{"compound": "orthorhombic AuCo2Sc5", "space_group": "Fmmm", "method": "HISS", "mean density of states in a window of roughly ±0.4 eV centred on EF [states/eV per atom]": 0.589}
{"compound": "tetragonal IrLaPRhSn(100)", "space_group": "P4/nmm", "system": "6.2 Å thin film", "method": "HSE12", "work function Φ [eV]": 4.01}
{"compound": "monoclinic FSeZn(100)", "space_group": "C2", "system": "10.2 Å thin film", "method": "DFT-PBEsol", "EA [eV]": 4.87}
{"compound": "Ta2MoCrN4", "space_group": "P-6m2", "system": "(11-20) surface, 4.2 Å film", "method": "r2SCAN+rVV10", "surface formation energy [J/m2]": 2.89}
{"compound": "cubic Ba2InO6Pt", "space_group": "Fm-3m", "system": "C_O, 1/24 substitution", "method": "DFT-HSE06", "mean density of states in a window of roughly ±0.4 eV centred on EF [states/eV per atom]": 0.360}
{"compound": "trigonal In2NP", "space_group": "P3m1", "system": "C_N (site 2 of 4), 1/12 substitution", "method": "vdW-DF-C09", "remark": "doubtful", "net magnetic moment of the simulation cell (spin only) [μB]": 0.315, "highest spin moment of any atom [μB]": 0.059}
{"compound": "Ge8S3SeTe4", "system": "free-standing 2D crystal", "method": "DFT-PBEsol", "mixing energy relative to isostructural Ge2SeTe and Ge2STe sheets [meV per atom]": -0.658}
{"compound": "rhombohedral Al5GaInP7", "space_group": "R3m", "system": "neutral V_P (site 5 of 7), supercell size: 42 atoms", "method": "DFT-PBEsol", "remark": "doubtful: the moment doesn't fit the electron count, so bands are partly filled on this k-mesh", "net magnetic moment of the simulation cell (spin only) [μB]": 0.870, "highest spin moment of any atom [μB]": 0.073}
{"compound": "trigonal NiSb2Ti3Zr3", "space_group": "P31m", "system": "Ag_Ti, 1/9 substitution", "method": "PET-OMAD-S (machine-learned potential)", "substitution energy E_sub [eV]": 0.62}
{"compound": "Hf4CN3", "space_group": "P-3m1", "method": "vdW-DF2", "mean density of states in a window of roughly ±0.2 eV centred on EF [states/eV per atom]": 0.248}
{"compound": "tetragonal Ge2HfSe8Ti", "space_group": "I-4", "method": "PET-MAD-S 1.6 (machine-learned potential)", "B0 [GPa]": 82}
{"compound": "orthorhombic CrMnO8Sb2", "space_group": "Cmmm", "method": "DFT-HSE06", "remark": "not the ground state", "calculated energy band gap [eV]": 2.07}
{"compound": "Sc2ZrO", "space_group": "Cmmm", "method": "DFT-r2SCAN", "mean density of states in a window of roughly ±0.2 eV centred on EF [states/eV per atom]": 0.879, "mean Fermi velocity ⟨vF⟩ [10⁵ m/s]": 3.017}
{"compound": "Ru2Co3NiAl6", "space_group": "Pmmm", "system": "Ge substituting for Al (next to 6 Al, 4 Co, 2 Ni and 2 Ru), 1 in 12", "method": "DFT-HSE06", "remark": "doubtful: it includes the strain energy of another functional's geometry", "substitution energy E_sub [eV]": 0.93}
{"compound": "monoclinic AsPt2SnSr(010)", "space_group": "P21/m", "system": "4.5 Å thin film", "method": "PET-OMAD-S (machine-learned potential)", "surface formation energy [J/m2]": 0.69}
{"compound": "monoclinic AsCl2Hg2", "space_group": "C2/m", "system": "neutral As_i, 40-atom supercell, referenced to the pure elements", "method": "PBEsol+D3(BJ)", "remark": "doubtful: it includes the strain energy of another functional's geometry", "formation energy E_f [eV]": 1.28}
{"compound": "monoclinic Au2HgSSe2SiTe", "space_group": "Cm", "method": "DFT-PBEsol", "mean atomic volume [Å³/atom]": 24.7}
{"compound": "Zr3S3Se2Te", "space_group": "Cm", "method": "HSE06+D3", "a [angstrom]": 19.43, "b-axis lattice constant [angstrom]": 3.750, "unit-cell parameter c [angstrom]": 6.397, "crystal density [g/cm3]": 4.673, "mean nearest-neighbor separation [angstrom]": 2.608, "cell angle beta (conventional cell) [deg]": 92.47}
{"compound": "tetragonal AuGa2La3(110)", "space_group": "P4/mmm", "system": "5.3 Å thin film", "method": "PET-MAD-S 1.6 (machine-learned potential)", "surface formation energy [J/m2]": 0.83}
{"compound": "Se", "space_group": "Pm-3m", "system": "P substituting for Se, 1 in 32", "method": "DFT-HSE06", "remark": "doubtful", "substitution energy E_sub [eV]": 0.47}
{"compound": "Br6CdInTl", "system": "(11-20)-oriented slab, ≈10 Å thick, Br → Cl substitution at the outermost Br sites", "method": "DFT-PBEsol", "calculated energy band gap [eV]": 2.86}
{"compound": "monoclinic Se4TeZr", "space_group": "P2/m", "system": "free-standing 2D crystal, 2L", "method": "DFT-r2SCAN", "EA [eV]": 4.67}
{"compound": "monoclinic Hf2N7Nb3Zr2(100)", "space_group": "C2/m", "system": "9.9 Å thin film", "method": "DFT-HSE06", "remark": "doubtful: it includes the strain energy of another functional's geometry", "surface formation energy [J/m2]": 2.13}
{"compound": "orthorhombic CoHfSi", "space_group": "Pnma", "system": "Al_Co, 25% Al substitution", "method": "DFT-r2SCAN", "mean density of states in a window of roughly ±0.4 eV centred on EF [states/eV per atom]": 0.500}